{"compound": "MoWSe4", "space_group": "#187", "system": "(0001) in-plane biaxial strain of -0.8%", "method": "PBE+D3(BJ)", "static dielectric constant": 14}
{"compound": "NiO", "space_group": "R-3m", "system": "+3% uniaxial strain along [11-20]", "method": "LDA+U", "largest spin moment on one atom [μB]": 1.711, "measured": "unstrained NiO (NaCl type, rhombohedrally distorted, R-3m): ordered moment 1.8 μB (for Ni)"}
{"compound": "Ga3NAs2", "space_group": "#156", "method": "PET-OMAD-S (machine-learned potential)", "elastic constant C44 [GPa]": 35.32}
{"compound": "PbSi4Ge5", "space_group": "#160", "method": "PET-OMat-S (machine-learned potential)", "formation energy [eV per atom]": 0.1}